Calculated properties

Calculations on CoNi (R-3m) with r2SCAN yield an E_form of 0.02 eV per atom.

With r²SCAN+U+rVV10, we obtain for Cu₃SiO₄ (P4/n) an E_form of -1.45 eV per atom.

Calculations on In₂₄Sn₅ (I4/m) with r2SCAN yield an E_form of 0.04 eV per atom.

With r2SCAN, we obtain for Ba3Zn8 (Immm) an E_form of -0.20 eV per atom.